Computed values

- Au2Cu [P-3m1, no. 164], +1.5% biaxial strain parallel to (0001): DFT-PBEsol calculated electronic band gap 0.0 eV
- ordered AlAs0.125P0.375Sb0.5 [R3m, no. 160], at 4.5 GPa: PBE0@PBE calculated electronic band gap 1.5 eV